When 1T-ZrS2 is calculated with HSE06, with r2SCAN's spin-orbit correction, the calculated energy gap of the photodiode's absorbing layer is 1.67 eV.
When Ruddlesden–Popper Sr3Ti2O7 (I4/mmm) is calculated with hybrid DFT (HSE06), the calculated minimum direct energy gap is 3.76 eV, the calculated band gap with SOC is 3.47 eV, the density is 5.08 g/cm3 and the formation energy with respect to competing phases is -2 meV/atom. In the lab, it shows a band gap of 3.2 eV (layered perovskite).
We ran r2SCAN+rVV10 on the (101) MnP-type PtGe surface (Pnma, no. 62) and found that its vacuum work function is 5.07 eV.
When Sn9TiO20 (C2/m, no. 12) is calculated with DFT (r2SCAN), the r2SCAN phonon thermal conductivity in the a direction at 300 K from Boltzmann transport theory is 26.11 W/m·K, the r2SCAN lattice thermal conductivity κL in the b direction at 300 K from the phonon Boltzmann equation is 23.45 W/m·K, the c-axis phonon thermal conductivity κph at T = 300 K (Boltzmann transport equation, r²SCAN meta-GGA) is 21.71 W/m·K, the r2SCAN BTE mean free path Λ50 at 50% thermal conductivity accumulation at 300 K is 73.3 nm, the directionally averaged lattice thermal conductivity κl at 300 K for a monoisotopic composition (Peierls–Boltzmann equation, r2SCAN) is 24.56 W/m·K and the 4-phonon to total scattering rate ratio for heat-carrying modes (phonon BTE, r2SCAN, 300 K) is 3.5 %.